First-principles data

Formula; Symmetry; Functional; Remark; Static dielectric constant; experimental value
Al2BN3; Cmc21; PBEsol; -; 9; -
AlInO3; R3c; PBEsol; -; 13; -
Zn3CdMg2Se6; P31m; LDA; -; 9; -
Y2ScInF12; I-42m; PBEsol; -; 8; -
Al4PAs3; Amm2; PBEsol; doubtful; 11; -
ordered Si3Sn1.5Ge0.5C; P3; PBEsol; doubtful; 18; -
AlN; Fm-3m; PBEsol; -; 18; AlN (P63mc): static permittivity 8.7 (ceramic, 298 K, at 1 kHz)
BiSrSbO6; P312; PBEsol; -; 10; -